compound & symmetry & system & functional & remark & local magnetic moment on the Au atom in charge state -2, within its PAW sphere [Bohr magnetons] \\
\hline
HfZrO4 & Cmmm & Au on Zr's site & r2SCAN & the spin is unsure & 0.56 \\